compound  space group  system  method  remark  density of states within about 0.4 eV of the Fermi energy [states/eV per atom]
B2 YbIn  -  -  r2SCAN+D4  doubtful: the average over energy may be far from the value at the Fermi level itself, and can even change the other way  5.383
Y3Au2Al3  No. 157  Au-site Cd, 1 out of 6  PBEsol  -  0.632
Hf2ZrNbS8  No. 6  neutral S vacancy (site 5 of 8), 24-atom simulation cell  HSE06+D3(BJ)  -  0.334
Sc2IrInO8  No. 65  -  HSEsol  -  0.086
Ag3Al  No. 12  Al-site Pb, 1 out of 8  r2SCAN+SOC  -  0.275
MgCu6Zn6  No. 191  -  r2SCAN+D3(BJ)  -  0.262
YScCS  No. 160  C-site N, 1 out of 13  PBEsol  -  0.094
Pt2Au19Cu14  No. 148  long dopant–dopant distance  r2SCAN  -  0.295